As substituting for S (site 1 of 7) in Ta2Sn2S7Se in P3m1 (1 in 28) was studied in optB88-vdW, where its electronic DOS in a window of about ±0.4 eV centered on the Fermi energy equals 0.336 states/eV per atom.